Simulation summary

| Crystal | Symmetry | System | Theory | Result |
|---|---|---|---|---|
| BeCd3O4 | Pmn2_1 | lithium-on-beryllium substitution | the study of a defect (r²SCAN, against HSE06's band edges, with one trapped carrier's self-interaction removed) | mid-gap defect formation energy in the most favourable chemical-potential limit 1.55 eV; mid-gap defect formation energy minimised over sites and allowed chemical potentials 1.55 eV |
| ilmenite-type VCuO3 | R-3 | (0001) face | r²SCAN | adsorption energy of atomic hydrogen on a surface anion -0.16 eV |